DFT results

Crystal & Symmetry & Theory & Calculated band gap [eV] \\
\hline
K$_{3}$Cu$_{3}$Nb$_{2}$Se$_{8}$ & No. 15 & HSE06 & 2.4 \\
CaPd$_{6}$Sn & No. 194 & r2SCAN & 0.0 \\